Simulation summary

crystal  symmetry  case  theory  result  experiment
PbTiSnO<sub>6</sub>  Pca2<sub>1</sub>, No. 29  -  r²SCAN+rVV10  crystal density 7.40 g cm⁻³; decomposition energy ΔE<sub>d</sub> (compound minus competing phases) 10 meV atom⁻¹; crystal binding energy relative to isolated atoms 5.29 eV atom⁻¹  -
Sn<sub>2</sub>GeS<sub>3</sub>  Pnma, No. 62  -  r²SCAN+rVV10  crystal density 4.81 g cm⁻³; decomposition energy ΔE<sub>d</sub> (compound minus competing phases) 18 meV atom⁻¹; crystal binding energy relative to isolated atoms 3.78 eV atom⁻¹  -
Bi<sub>4</sub>Ti<sub>3</sub>O<sub>12</sub> (bismuth titanate)  I-43d, No. 220  -  r2SCAN meta-GGA  crystal density 6.19 g cm⁻³; decomposition energy ΔE<sub>d</sub> (compound minus competing phases) 34 meV atom⁻¹; crystal binding energy relative to isolated atoms 5.27 eV atom⁻¹  Bi4Ti3O12 (orthorhombic, Aea2): density 7.85 g/cm³
Ta<sub>3</sub>InB<sub>3</sub>  Imma, No. 74  -  r2SCAN meta-GGA  crystal density 12.40 g cm⁻³; crystal binding energy relative to isolated atoms 7.05 eV atom⁻¹; density of states at the Fermi level 0.29 per eV per atom  -
Na<sub>2</sub>Mo<sub>3</sub>Te<sub>4</sub>  P-1, No. 2  -  r2SCAN meta-GGA  crystal density 6.01 g cm⁻³; decomposition energy ΔE<sub>d</sub> (compound minus competing phases) 54 meV atom⁻¹; crystal binding energy relative to isolated atoms 3.67 eV atom⁻¹  -
ZnNiBr4  Cmcm  -  r²SCAN+rVV10  crystal density 5.03 g cm⁻³; decomposition energy ΔE<sub>d</sub> (compound minus competing phases) 72 meV atom⁻¹; crystal binding energy relative to isolated atoms 2.87 eV atom⁻¹  -
SbO<sub>2</sub>F  P2<sub>1</sub>/c, No. 14  -  r²SCAN+rVV10  crystal density 5.94 g cm⁻³; decomposition energy ΔE<sub>d</sub> (compound minus competing phases) -15 meV atom⁻¹; crystal binding energy relative to isolated atoms 4.14 eV atom⁻¹  -
Sc<sub>10</sub>Zr<sub>2</sub>Co<sub>4</sub>N  P-1, No. 2  NM calculation  r2SCAN meta-GGA  crystal density 4.57 g cm⁻³; crystal binding energy relative to isolated atoms 4.78 eV atom⁻¹; density of states at the Fermi level 0.901 per eV per atom  -
Pr4O5Te  P-3m1  -  r2SCAN meta-GGA  crystal density 6.84 g cm⁻³; decomposition energy ΔE<sub>d</sub> (compound minus competing phases) 64 meV atom⁻¹  -
PdRuSi<sub>2</sub>Te<sub>2</sub>  P2<sub>1</sub>/c, No. 14  -  r²SCAN+rVV10  crystal density 7.32 g cm⁻³; decomposition energy ΔE<sub>d</sub> (compound minus competing phases) 125 meV atom⁻¹; crystal binding energy relative to isolated atoms 4.61 eV atom⁻¹  -
Ga<sub>2</sub>AlTaSb<sub>2</sub>O<sub>12</sub>  P2/c, No. 13  -  r2SCAN meta-GGA  crystal density 6.93 g cm⁻³; decomposition energy ΔE<sub>d</sub> (compound minus competing phases) 25 meV atom⁻¹; crystal binding energy relative to isolated atoms 5.34 eV atom⁻¹  -
Sc<sub>3</sub>Ta<sub>2</sub>S<sub>10</sub>  P-1, No. 2  NM calculation  r²SCAN+D4  crystal density 4.20 g cm⁻³  -
Ni<sub>3</sub>CoO<sub>6</sub>  R3, No. 146  -  r2SCAN meta-GGA  crystal density 6.23 g cm⁻³; crystal binding energy relative to isolated atoms 4.71 eV atom⁻¹; density of states at the Fermi level 0.30 per eV per atom  -
Cu<sub>4</sub>HfW<sub>3</sub>O<sub>16</sub>  P1, No. 1  -  r2SCAN meta-GGA  crystal density 7.93 g cm⁻³; crystal binding energy relative to isolated atoms 5.61 eV atom⁻¹  -
Sr<sub>2</sub>Ag(BO<sub>3</sub>)<sub>2</sub>  C2/m, No. 12  -  r2SCAN meta-GGA  crystal density 4.80 g cm⁻³; decomposition energy ΔE<sub>d</sub> (compound minus competing phases) 13 meV atom⁻¹; crystal binding energy relative to isolated atoms 5.76 eV atom⁻¹  -
BiCuS  Pnma, No. 62  -  revTPSS  crystal density 7.85 g cm⁻³; density of states at the Fermi level 0.34 per eV per atom  -
TlAs  P-3m1  -  r²SCAN+rVV10  crystal density 8.58 g cm⁻³; decomposition energy ΔE<sub>d</sub> (compound minus competing phases) 47 meV atom⁻¹; crystal binding energy relative to isolated atoms 2.68 eV atom⁻¹; density of states at the Fermi level 0.31 per eV per atom  -
NaBa<sub>3</sub>Hf<sub>3</sub>O<sub>8</sub>F<sub>3</sub>  P4/nmm, No. 129  NM calculation  r²SCAN+rVV10  crystal density 7.35 g cm⁻³; crystal binding energy relative to isolated atoms 6.68 eV atom⁻¹  -
Mg11Zn4TiS16  P1  -  r2SCAN meta-GGA  crystal density 2.58 g cm⁻³; decomposition energy ΔE<sub>d</sub> (compound minus competing phases) 68 meV atom⁻¹; crystal binding energy relative to isolated atoms 3.83 eV atom⁻¹  -
WNiP2  Pmn21  -  r2SCAN meta-GGA  crystal density 9.27 g cm⁻³; decomposition energy ΔE<sub>d</sub> (compound minus competing phases) 96 meV atom⁻¹; crystal binding energy relative to isolated atoms 5.26 eV atom⁻¹; density of states at the Fermi level 0.16 per eV per atom  -
La<sub>2</sub>MgPd<sub>2</sub>  P4/mbm, No. 127  -  r²SCAN+rVV10  crystal density 6.93 g cm⁻³; decomposition energy ΔE<sub>d</sub> (compound minus competing phases) -3 meV atom⁻¹; crystal binding energy relative to isolated atoms 4.55 eV atom⁻¹; density of states at the Fermi level 0.64 per eV per atom  -
YAl<sub>2</sub> (yttrium dialuminide)  P6<sub>3</sub>/mmc, No. 194  -  r2SCAN meta-GGA  crystal density 3.91 g cm⁻³; decomposition energy ΔE<sub>d</sub> (compound minus competing phases) 16 meV atom⁻¹; crystal binding energy relative to isolated atoms 4.33 eV atom⁻¹; density of states at the Fermi level 0.60 per eV per atom  YAl2 (Fd-3m): density 3.933 g/cm³ (X-ray density)
Cs2HfS4  Pbca  -  r²SCAN+rVV10  crystal density 4.56 g cm⁻³; decomposition energy ΔE<sub>d</sub> (compound minus competing phases) -10 meV atom⁻¹; crystal binding energy relative to isolated atoms 4.49 eV atom⁻¹  -
SbTe<sub>2</sub>  C2/m, No. 12  -  r²SCAN+rVV10  crystal density 6.28 g cm⁻³; decomposition energy ΔE<sub>d</sub> (compound minus competing phases) 38 meV atom⁻¹; crystal binding energy relative to isolated atoms 2.67 eV atom⁻¹; density of states at the Fermi level 0.14 per eV per atom  -
MgAl<sub>2</sub>SiN<sub>4</sub>  Pmn2<sub>1</sub>, No. 31  -  r2SCAN meta-GGA  crystal density 3.21 g cm⁻³; decomposition energy ΔE<sub>d</sub> (compound minus competing phases) 4 meV atom⁻¹; crystal binding energy relative to isolated atoms 5.59 eV atom⁻¹  -
MgZr<sub>4</sub>O<sub>9</sub>  I-4, No. 82  -  r2SCAN meta-GGA  crystal density 5.49 g cm⁻³; decomposition energy ΔE<sub>d</sub> (compound minus competing phases) 40 meV atom⁻¹; crystal binding energy relative to isolated atoms 7.15 eV atom⁻¹  -
ZnWO4  Cmcm  -  r²SCAN+U  crystal density 6.55 g cm⁻³; decomposition energy ΔE<sub>d</sub> (compound minus competing phases) 78 meV atom⁻¹  ZnWO4 (wolframite, P2/c): density 7.872 g/cm³ (298 K, X-ray diffraction)
LiNiSn  P2<sub>1</sub>/m, No. 11  -  r2SCAN meta-GGA  crystal density 6.73 g cm⁻³; decomposition energy ΔE<sub>d</sub> (compound minus competing phases) 32 meV atom⁻¹; crystal binding energy relative to isolated atoms 3.45 eV atom⁻¹; density of states at the Fermi level 0.33 per eV per atom  -
Li<sub>6</sub>Zn<sub>6</sub>V<sub>5</sub>SbO<sub>24</sub>  P1, No. 1  -  DFT (PBEsol)  crystal density 3.59 g cm⁻³  -
NaAlSiTeSe2S  P1  -  r²SCAN+rVV10  crystal density 3.46 g cm⁻³  -
Fe<sub>3</sub>NiAl<sub>4</sub>  P4/mmm, No. 123  -  r2SCAN meta-GGA  crystal density 5.52 g cm⁻³; decomposition energy ΔE<sub>d</sub> (compound minus competing phases) 28 meV atom⁻¹; crystal binding energy relative to isolated atoms 4.46 eV atom⁻¹; density of states at the Fermi level 0.30 per eV per atom  -
2H-vanadium disulfide  P6<sub>3</sub>/mmc, No. 194  -  r²SCAN+rVV10  crystal density 3.59 g cm⁻³; decomposition energy ΔE<sub>d</sub> (compound minus competing phases) 14 meV atom⁻¹; crystal binding energy relative to isolated atoms 4.75 eV atom⁻¹  -